Calculated properties

1. spinel CdRh2O4: HSE06 computed energy gap 2.8 eV
2. Al1 Mn2 Ni1 (Pmma, No. 51): PBE volume 12 Å³ per atom
3. Cs2 Se1 (P4/nmm, No. 129): r2SCAN+rVV10 volume 44 Å³ per atom
4. LuFeNi4 (P-6m2): r²SCAN max. atomic moment 2.93 Bohr magnetons, saturation magnetisation μ_0M_s 0.65 T, magnitude of the spin polarization at the Fermi level 59 %, FM stabilisation energy against the most favourable competing order 42 meV per magnetic atom
5. Ag2 Cr1 O4 (Fd-3m, No. 227): r2SCAN+U total magnetic moment per atom 0.0 μ_B/atom
6. Br2 Cs1 Lu3 O4 (P4/mmm, No. 123): HSE06 computed energy gap 2.9 eV
7. Cu2 Te1 (P-3m1, No. 164): r²SCAN volume 20 Å³ per atom
8. Br3 C2 N3 (P2_1, No. 4): r2SCAN+D4 E_f 0.3 eV/atom
9. Co2 F15 Sc3 (Pm, No. 6): r2SCAN+U E_f -3.4 eV/atom
10. MnTcO4 (Cmmm): r²SCAN E_f -1.8 eV/atom
11. CaIr4Be2Zn2 (I4/mmm): r²SCAN total magnetic moment per atom 0.0 μ_B/atom
12. Br6 In1 Rb2 Tl1 (Fm-3m, No. 225): r2SCAN+rVV10 total magnetic moment per atom 0.0 μ_B/atom
13. CaFe2Se4 (Cmmm): r²SCAN max. atomic moment 3.46 Bohr magnetons, saturation magnetisation μ_0M_s 0.00 T, FM stabilisation energy against the most favourable competing order -277 meV per magnetic atom
14. Li4 O5 Sb1 (P-1, No. 2): a learned potential, on a structure that the potential relaxed and DFT didn't volume of the MLFF-optimized structure without DFT optimization 9.31 Å³ per atom, ΔEf with both energy and relaxation from an ML potential instead of DFT -1.957 eV/atom, MLP-predicted formation energy with respect to competing phases for a structure relaxed by the MLP only, without DFT 74 meV atom⁻¹
15. Co1 F6 Fe1 (R-3, No. 148): r²SCAN E_f -2.4 eV/atom
16. As1 Sb1 Te3 (P1, No. 1): HSE06+D3 computed energy gap 0.3 eV
17. Ba1 Pb1 Ra1 (Pm, No. 6): r2SCAN+rVV10 volume 46 Å³ per atom
18. B2 Mn3 O9 Tl3 (P321, No. 150): r²SCAN ρ_calc 6.76 g/cc, energy relative to competing phases 90 meV atom⁻¹, atomisation energy per atom 4.99 eV/atom
19. Cs2CuAlCl6 (I-42m): r2SCAN+rVV10 ρ_calc 2.72 g/cc, energy relative to competing phases 88 meV atom⁻¹, atomisation energy per atom 3.53 eV/atom
20. Li2 Mg1 O4 Si1 (Pc, No. 7): PBE E_f -2.6 eV/atom
21. Ti3MoB2 (Amm2): r²SCAN max. atomic moment 0.20 Bohr magnetons, saturation magnetisation μ_0M_s 0.10 T, magnitude of the spin polarization at the Fermi level 0.0 %, FM stabilisation energy against the most favourable competing order 0.0 meV per magnetic atom
22. Ga1 Ge1 Ni6 (P-6m2, No. 187): r2SCAN+rVV10 volume 11 Å³ per atom
23. Gd2 Lu3 Pb3 (P6_3/mcm, No. 193): r²SCAN total magnetic moment per atom 0.0 μ_B/atom
24. Gd1 N1 Pd1 (P4/nmm, No. 129): PBE E_f -0.9 eV/atom